First-principles data

compound  space group  case  theory  remark  result
ScNiPt3Au  R3m  -  r²SCAN  -  formation energy -0.63 eV/atom
CaCoF5  C2/c  neutral F vacancy (site 3 of 3), 28-atom supercell  GGA-PBEsol  not the ground state  net spin moment of the cell 15 μB; largest spin moment on one atom 2.992 μB